{"formula": "Mn2Ir4CuGa", "sg": "R-3m, #166", "xc": "r2SCAN", "E_form [eV per atom]": -0.31}